First-principles data

Ru$_{3}$AlNi$_{2}$ (No. 156)
functional: HSE06
calculated band gap E$_{g}$: 0.00 eV

In$_{4}$As$_{3}$Bi (No. 215)
functional: PBEsol+D3(BJ)
V/N: 29.4 Å³ per atom

RbSrBi (No. 129)
functional: SG4
V/N: 46.9 Å³ per atom

LiZrRuAs (F-43m)
functional: GGA-PBEsol
average electron effective mass: 0.37 m0

Sr$_{2}$PtAu (No. 123)
functional: GGA-PBEsol
remark: without LO-TO splitting
highest optical phonon frequency at Γ: 161 cm⁻¹

ordered Sn$_{0.375}$Si$_{0.625}$ (No. 160), at 8 gigapascals
functional: HSEsol
calculated minimum vertical band gap: 0.791 eV

CsCl-type RhIn (No. 221), +0.8% biaxial strain parallel to (110)
functional: OFR2
near-Fermi-level density of states (DOS, window half-width ≈ 0.2 eV): 0.604 states/eV per atom
mean carrier speed at the Fermi energy: 4.017 10⁵ m/s
E$_{strained}$ − E$_{unstrained}$: 1.368 meV/atom
average in-plane normal stress (+ tensile, − compressive): 1.792 GPa

MgHfIrGa (No. 216)
functional: r²SCAN
harmonic average of the effective mass of holes over crystal directions: 0.534 m0

Zn$_{5}$SSe$_{2}$Te$_{2}$ (No. 107)
functional: r²SCAN
near-Fermi-level density of states (DOS, window half-width ≈ 0.2 eV): 0.149 states/eV per atom

SrPb$_{2}$O$_{2}$I$_{2}$ (No. 12)
functional: r2SCAN+rVV10
V/N: 28.2 Å³ per atom

Ti$_{3}$Te$_{5}$Se (No. 157)
functional: r2SCAN+D3(BJ)
V/N: 26.3 Å³ per atom

CsAsH$_{2}$ (No. 8)
functional: r²SCAN
enthalpy of formation: -0.31 eV atom⁻¹